Calculated properties

formula & space group & case & method & remark & result \\
\hline
YCuF6 & R-3 & neutral Y-on-Cu antisite, 32-atom cell & DD-PBE0 & - & calculated ε(lowest unoccupied) − ε(highest occupied) 5.783 eV; total spin magnetic moment of the cell 6 Bohr magnetons; largest atomic spin magnetic moment 1.388 Bohr magnetons \\
Ba2Mn2As2O & C2/m & neutral As vacancy, 28-atom cell & DFT (PBEsol) & doubtful: the moment doesn't fit the electron count, so bands are partly filled on this k-mesh & calculated ε(lowest unoccupied) − ε(highest occupied) 0.000 eV \\